Simulation summary

r2SCAN+rVV10 run on C5H9LuN2O8 (space group C2221) finished: formation enthalpy = -1.08 eV/atom
r²SCAN run on Y2Cu4ZnGe3 (space group P-4m2, no. 115) finished: formation enthalpy = -0.52 eV/atom
r²SCAN run on Ba5AuO (space group C2/c, no. 15) finished: formation enthalpy = -1.01 eV/atom
r²SCAN run on CsMgPO4·6H2O (space group F-43m, no. 216) finished: formation enthalpy = -1.53 eV/atom